Simulation summary

| Compound | Symmetry | Method | Result |
|---|---|---|---|
| VAs3O9 | Cc | r²SCAN+U | shortest As–O distance 1.64 Å; shortest V–O distance 1.98 Å |
| Au2LaPd | No. 59 | DFT (r2SCAN) | NN Au–Au separation 2.82 Å; shortest La–Pd distance 2.85 Å |
| CrFe2Se4 | No. 8 | DFT (r2SCAN) | shortest Fe–Se distance 2.46 Å; shortest Cr–Se distance 2.50 Å |
| Ag3Pd3Te8 | No. 166 | r²SCAN+rVV10 | shortest Pd–Te distance 2.70 Å; shortest Ag–Te distance 2.72 Å |
| BaBeS4U | No. 11 | DFT (r2SCAN) | shortest Be–S distance 2.09 Å; shortest U–S distance 2.67 Å; shortest Ba–S distance 3.07 Å |
| Ir5Mg2Si2Sn | No. 127 | DFT (r2SCAN) | shortest Ir–Si distance 2.37 Å; shortest Mg–Si distance 2.69 Å; shortest Ir–Sn distance 2.73 Å |
| KEu2F8 | C2/m | DFT (r2SCAN) | shortest Eu–F distance 2.24 Å; shortest K–F distance 2.77 Å |
| Rb7ZrP4 | Pmn21 | r²SCAN+rVV10 | shortest Zr–P distance 2.53 Å; shortest Rb–P distance 3.25 Å; NN Rb–Rb separation 3.38 Å |